A surface Ir atom (bonded to O and 9 Ir, and to Br of the adsorbate; 1.1 Å below the adsorbate-free surface's top heavy atom) beside intact adsorbed SiBr4 on Ir(111) surface with a 1/4 ML (2×2) oxygen overlayer in fcc hollow sites (0.98 nm⁻² coverage) was studied in r2SCAN ΔSCF on r2SCAN+rVV10 geometries (remark: its lab check passed, but had no case like this; at best metastable, as a reacted form is lower), where its Ir 4f7/2 core-level binding energy relative to EF (calibrated against one experimental peak) equals 60.75 eV, its EB(Ir 4f7/2) − EB(substrate Ir 4f7/2) equals -0.05 eV, its initial-state contribution to the Ir 4f7/2 core-level shift relative to the substrate peak equals -0.08 eV and its final-state term of ΔEB(Ir 4f7/2) relative to the substrate peak equals 0.03 eV.
(CH3)2NNH2* dissociation into N(CH3)2* and NH2* on Br-precovered Mo(110) (5.3 Br/nm²) (supercell area of 1.12 nm²) was studied in harmonic transition-state theory on r2SCAN+rVV10//rev-vdW-DF2 (remark: the same calculation in rev-vdW-DF2 missed its lab check on clean surfaces' barriers; the layer rearranges into a higher form than its reference, and a lower one may exist; may be too fast, as any rise to the separated fragments isn't counted), where its decadic logarithm of the forward rate coefficient in s⁻¹ at 200 °C equals 8.4, its decadic logarithm of the forward rate coefficient in s⁻¹ at 300 °C equals 9.3 and its decadic logarithm of the forward rate coefficient in s⁻¹ at 400 °C equals 9.9.
Within transition-state theory on rev-vdW-DF2 on r2SCAN+rVV10 geometries, one He atom on free-standing monolayer 1H-MoS2 with a vacancy of one Mo and three of its S neighbours (cut from the upper face) (remark: not checked against measurements; the defect has reconstructed, with an atom moved to another site; rough, by a factor of ten or more; no tunnelling) is found to have a log10 k (through-sheet barrier-crossing rate k in s⁻¹ per opening, from gas at 1 bar, 25 °C) of -26.5 and a log10 k (through-sheet barrier-crossing rate k in s⁻¹ per opening, from gas at 1 bar, 400 °C) of -8.0.
Within HSE, a defect pair of a Li-for-Ga substitution and a H interstitial in monoclinic Ga2O3 (on Ga bonded to 4 O at 1.84 Å on average, magnetization 1 μB per cell at charge 0 and 0 μB per cell at charge -1) is found to have an acceptor level (0/-) above Ev of 1.34 eV and an acceptor level (0/-) below Ec of 2.87 eV.
the transition structure for PtH(SiCl3)Cl2(CO)2 formation from PtCl2(CO)2 and SiHCl3 by gas-phase oxidative addition (on the S = 0 spin surface) was studied in ωB97X-D3(BJ), where its magnitude of ν_imag equals 189 cm⁻¹ and its net Hirshfeld charge on the first reactant moiety equals 0.02 e.
An ordered monolayer of the alcohol C8H18O (R-OH → RO* + ½ H2, R = octyl) on unmodified silver (111) (molecules packed at 3.97 per nm², 2 to a cell) was studied in rev-vdW-DF2 (remark: not checked against measurements), where its ΔE_rxn per molecule (vs uncoated surface + gas, negative if favourable) equals -0.34 eV, its reaction energy per unit area relative to the uncoated surface and gas-phase molecules (negative = favorable) equals -1.3 eV/nm² and its φ (uncoated substrate) equals 4.78 eV.
Within HSE, Ru on Pb's site in rock-salt PbSe in Fm-3m (remark: spin-orbit coupling matters here, and is left out; less sure for a partly filled d or f shell; this method missed its lab check) is found to have a donor level (+/0) above Ev of 0.41 eV and a donor level (+/0) below Ec of 0.31 eV.
A defect pair of a La-for-Hf substitution and a Nb-for-Hf substitution in monoclinic HfO2 in No. 14 (charge +1, spin 1/2, about C1 symmetry, nucleus: Hf with 7 O at 2.03 to 2.28 Å, 2.21 Å from the atom with the most spin) was studied in r2SCAN on HSE06 geometries (remark: the isotropic part lacks core polarization), where its isotropic component of the ¹⁷⁷Hf hyperfine tensor equals -0.06 MHz and its ¹⁷⁷Hf anisotropic hyperfine parameter b (A∥ = a + 2b) equals 2.82 MHz.
Ga on Al's site next to Hf on Al's site in wurtzite AlN in P63mc (charge +1, atom: Ga with 4 N at 1.93 to 1.97 Å, part of the defect) was studied in r2SCAN ΔSCF (remark: such values missed their lab check, which had only other elements), where its Ga 2p binding energy minus that of gallium substituting for aluminum in charge state 0 equals 0.56 eV, its initial-state Ga 2p binding-energy shift with respect to the Ga_Al defect with charge 0 equals 0.59 eV and its final-state contribution to the Ga 2p core-level shift relative to Ga on the Al site in charge state 0 equals -0.03 eV.
Within ωB97M-V//ωB97X-D3(BJ), the gas-phase ligand exchange SiCl(CH3)3 + SiCl(CH3)3 → SiCl2(CH3)2 + Si(CH3)4 (remark: not checked against measurements) is found to have a 298 K reaction enthalpy of 14.3 kJ mol⁻¹, a Gibbs free energy of reaction at 100 °C and 1 bar of 18.2 kJ mol⁻¹, a Gibbs free energy of reaction at 200 °C and 1 bar of 19.2 kJ mol⁻¹, a Gibbs free energy of reaction at 300 °C and 1 bar of 20.2 kJ mol⁻¹ and a Gibbs free energy of reaction at 400 °C and 1 bar of 21.2 kJ mol⁻¹.
a Hf0.5Zr0.5O2(100) thin-film capacitor (tetragonal P42/nmc phase, Ru(0001) electrodes, short-circuited) (8 cation planes thick, ordered alloy, clamped to the polar phase's lattice, pseudocubic indices, fourfold axis in the plane along the polar phase's long axis, hcp Ru strained to fit the film, abrupt single-domain model) was studied in PBEsol on r2SCAN+rVV10 geometries (remark: not checked against measurements; the electrode is strained by up to 5.9%), where its OOP electric field magnitude in the film equals 0.4 MV/cm.
the second TS in the aqueous Si-O bond-breaking reaction between H3PO4 and the Si(OSiH3)2(OCH3)-OSiH3 cluster model of SiO2 (3 further explicit waters, etchant at 1 mol/L, associative path; at this point: H transfer) was studied in B3LYP-D4/C-PCM, where its Si-O bond distance (bond to the leaving group) equals 1.657 Å and its magnitude of the imaginary frequency ν‡ equals 449 cm⁻¹.
The Ta-S pair (Ta on Cu's site and S on Cu's site) in Cu in Fm-3m (108-site supercell) was studied in r²SCAN (remark: this method missed its lab check on indium's pairs in Cu and Ag; the interaction reaches far, so further shells and periodic images may matter), where its binding energy of the lowest-energy configuration found (positive = attractive) equals 0.286 eV.
An O atom (bonded to 3 Ga; 1.90 Å from the defect) at interstitial H (charge -1; as a hydroxyl; nearest metals Ga at 2.3 Å, Ga at 2.5 Å, Ga at 2.6 Å, Ga at 2.7 Å and Ga at 2.9 Å) in amorphous ternary oxide containing indium and gallium in a mole ratio of 1 to 5 was studied in r²SCAN (remark: such values missed their lab check; a learned potential made the glass; metals trap two of the electrons, and in HSE06 such forms are almost never as stable as charge +1; includes a lasting rearrangement of the glass), where its ¹⁷O quadrupolar coupling constant C_Q equals 4.28 MHz and its electric field gradient asymmetry parameter equals 0.65.
The etch step (*Ge)(*GeH)2GeCl + H2O(g) → (*Ge)(*GeH)GeCl(OH) + *GeH2 (H2O breaking the Ge-Ge chain bond) on H/Ge(110) at a coverage of one H on every top-layer Ge atom (cell area 1.36 nm²) was studied in r2SCAN+rVV10 (remark: this method missed its lab check on barriers), where its Ea (from the adsorbed state) equals 2.46 eV, its transition-state energy minus the sum of the isolated reactant energies equals 2.22 eV and its ΔE‡_rev equals 1.02 eV.
the reaction Ru(cymene)(chd)* → Ru(cyclo[CH2CHCHCHCHCH])(cymene)* + H* on Ru(0001) precovered with 5.0 O per nm² (1.59 nm² cell, chd: 1,3-cyclohexadiene, cymene: p-cymene) was studied in harmonic transition-state theory on optB88-vdW//rev-vdW-DF2 (remark: the same calculation in rev-vdW-DF2 missed its lab check on clean surfaces' barriers; any barrier to entering the layer is left out; may be too fast, as any rise to the separated fragments isn't counted), where its decadic logarithm of the reactive sticking coefficient at 300 °C in the absence of blocking by the layer equals 0.0.
Within ωB97M-V/SMD//B3LYP-D4, the Si-C bond-breaking step in wet etching of low-k SiCOH (modeled by the Si(OH)3-CH3 cluster) by aqueous HF2⁻ (1 M etchant, no further explicit water, associative path) (remark: this method missed its lab check; with so few waters the separated reactants lie too high, so the etchant seems too reactive) is found to have a Gibbs free energy of association of the separated reactants into the reactant complex at 25 °C of -5.4 kJ mol⁻¹, a G(TS1) − G(separated reactants) for Si–F formation at 25 °C of 52.1 kJ mol⁻¹, a ΔG(INT) vs. separated reactants (adduct, 25 °C) of 27.0 kJ mol⁻¹, a G(TS2) − ΣG(isolated reactants) for Si–C bond breaking with H transfer at 25 °C of 135.9 kJ mol⁻¹ and a free energy of the product complex with respect to the isolated reactants at 25 °C of -114.3 kJ mol⁻¹.
A defect pair of a Be-for-B substitution and antisite N on the B sublattice in hexagonal BN (using measured cell parameters, net charge +1) was studied in r²SCAN (remark: such values missed their lab check, which had only other elements), where its initial-state B 1s core-level binding-energy shift relative to the perfect crystal (single atom 2.2 Å from the defect center, lower value of the 2 inequivalent sites at that distance) equals 1.26 eV, its initial-state ΔEB(B 1s) w.r.t. perfect crystal (one atom at r = 2.2 Å from defect center, higher-valued of 2 site types at this r) equals 1.82 eV, its initial-state B 1s core-level binding-energy shift relative to the perfect crystal (single atom 3.3 Å from the defect center, lower value of the 2 inequivalent sites at that distance) equals 0.23 eV, its B 1s BE(defective) − BE(pristine), initial state only, 2-atom mean for the higher-valued of 2 kinds of site at 3.3 Å from the defect centre equals 1.92 eV, its initial-state ΔBE(B 1s) vs. defect-free crystal (single atom at r = 3.4 Å from defect center) equals 0.27 eV and its initial-state B 1s core-level binding-energy shift relative to the perfect crystal (single atom 3.8 Å from the defect center, lower value of the 2 inequivalent sites at that distance) equals 0.05 eV.
Within BEEF-vdW on rev-vdW-DF2 geometries, an ordered monolayer of the sulfonic acid C8H18O3S (R-SO3H → RSO3* + ½ H2, R = octyl) on unmodified tantalum (110) (molecules packed at 5.21 per nm², 2 to a cell) (remark: not checked against measurements) is found to have a ΔE_rxn per molecule (vs uncoated surface + gas, negative if favourable) of -2.44 eV and a φ (uncoated substrate) of 5.01 eV.
Within r²SCAN, an O atom (bonded to 1 In and 2 Ga at 1.82 to 2.17 Å) in amorphous In-Ga-Zn-O (In:Ga:Zn = 1:4:1) (pristine, quenched model 3) (remark: such values missed their lab check; a learned potential made the glass) is found to have a ¹⁷O quadrupolar coupling constant C_Q of 4.34 MHz and an electric field gradient asymmetry parameter of 0.48.
the second intermediate in the aqueous cleavage of the Si-Si bond of Si(OH)2-Si on an edge of a ten-atom cage cut from silicon and capped with H, as on a (100) face (a cluster model of silicon) by NH2O⁻ (3 further explicit waters, etchant at 1 mol/L, associative path; at this point: with the bond broken and a new group on the center) was studied in ωB97M-V/SMD//B3LYP-D4, where its IAO atomic charge at the Si centre equals 1.56 e and its IAO partial charge of the leaving silicon atom equals -0.40 e.
Within r²SCAN, an In atom (neighbours O at 2.10, 2.15, 2.20 and 2.20 Å; H at 1.82 Å; nearest metal Zn at 3.28 Å; 1.82 Å from the defect) at an O vacancy holding two H (charge 0; as two H on metals; the missing O was bonded to 3 In; nearest metals In at 1.8 Å, In at 2.3 Å, In at 2.4 Å, In at 3.1 Å and In at 3.3 Å) in amorphous ternary oxide containing indium and zinc in a mole ratio of 5 to 1 (remark: not checked against measurements; a learned potential made the glass; with the core hole its sign may differ) is found to have an initial-state contribution to the In 1s binding energy shift from the average over In atoms in the defect-free film of 0.59 eV and a ΔEB(In 1s, initial state) with respect to the same site in the defect-free cell of 0.34 eV.
Within RPBE on r2SCAN geometries, a Zn-for-N substitution in Ta4N3 in No. 139 (ordered-vacancy NaCl-type structure, most stable of the symmetry-inequivalent sites) (remark: not checked against measurements) is found to have a solution energy of Zn relative to bulk Zn and N2 of 5.76 eV.
gaseous SnH3(OMe) (name: trihydrido(methoxo)tin) was studied in binary-encounter-Bethe (BEB) theory on G0W0 levels//ωB97X-D3(BJ) (remark: this method missed its lab check), where its peak electron-impact TICS equals 10.0 Å².